First-principles data

The (10-10) surface plane of Au7Cu2 intermetallic in P-62m, #189 (slab thickness = 13.3 Å) was studied in PBEsol, where its electron work function equals 5.21 eV.
Within PBEsol, the (010) surface plane of ordered Zr0.5Ti0.5O2 in P2/c, #13 (slab thickness = 10.2 Å) is found to have an electron affinity of 4.78 eV.
Ti2Co3Ir2Pt intermetallic in C2/m, #12 was studied in r2SCAN, where its ρ_calc equals 13.59 g cm⁻³, its ⟨d_NN⟩ equals 2.618 Å, its lattice constant a equals 9.011 Å, its unit-cell parameter b equals 5.336 Å, its lattice parameter c equals 5.266 Å and its angle between the a and c axes of the conventional cell equals 124.7 °.
Within HSE12s, the (101) surface plane of calcium iron carbide CaFeC in P4/nmm, #129 (slab thickness = 12.6 Å) is found to have a density of states within about 0.2 eV of the Fermi energy of 0.285 states/eV per atom.
A neutral Rh antisite on the Sn site (RhSn) (site 1 of 3) in Ba2RhIr3Sn4 intermetallic in P-4m2, #115 (calculated in a cell of 30 atoms) was studied in HSE06, where its density of states within about 0.4 eV of the Fermi energy equals 0.479 states/eV per atom.
Within LDA, Rb3TaS2Se2 in Fmm2 is found to have a m_e* of 0.99 m_0.
the barium strontium tin oxide Ba3SrSn2O8 in Cm, #8 was studied in SevenNet-l3i5 (machine-learned potential), where its mean atomic volume equals 16.7 Å^3/atom.
A neutral W vacancy (VW) (next to 3 S and 3 Se) in W3NbS6Se2 in Imm2, #44 (calculated in a cell of 24 atoms) was studied in r2SCAN, where its density of states within about 0.4 eV of the Fermi energy equals 0.355 states/eV per atom.
Within MS0, the potassium gadolinium sulfide KGdS2 in R-3m, #166 is found to have a largest atomic spin magnetic moment of 6.842 Bohr magnetons.
Within mBEEF, the (110) surface plane of Ag3Br2Cl2 in P-1, #2 (slab thickness = 9.2 Å) is found to have an electron work function of 6.56 eV.
As measured, TiSi2 (Fddd) has a formation enthalpy of -42.9 kcal/mol, or -0.62 eV/atom (orthorhombic). Within TPSS, C54-titanium disilicide (remark: doubtful: it includes the strain energy of another functional's geometry) is found to have an E_form of -0.62 eV per atom.
Within vdW-DF, a neutral H interstitial in Mg3MoO6 in R-3 (40-atom cell) is found to have a total magnetization of the cell of 1 Bohr magnetons and a largest atomic spin magnetic moment of 0.616 Bohr magnetons.
A neutral As vacancy (VAs) in barium gold tin arsenide Ba2Au2SnAs in P-6m2, #187 (calculated in a cell of 24 atoms) was studied in WC (remark: doubtful), where its density of states within about 0.4 eV of the Fermi energy equals 0.410 states/eV per atom.
Zr replacing Nb (ZrNb) in NbIr2Rh intermetallic in P4/mmm, #123 (sublattice concentration 1/8) was studied in PBEsol, where its substitution energy equals -0.69 eV.
The (110) surface plane of CsCl-type TlLi (slab thickness = 12.1 Å) was studied in rev-vdW-DF2 (remark: doubtful), where its density of states within about 0.2 eV of the Fermi energy equals 0.381 states/eV per atom.
In replacing Hg (InHg) in mercury selenide in P42/mnm, #136 (sublattice concentration 1/16) was studied in LDA (remark: doubtful: it includes the strain energy of another functional's geometry), where its substitution energy equals -0.19 eV.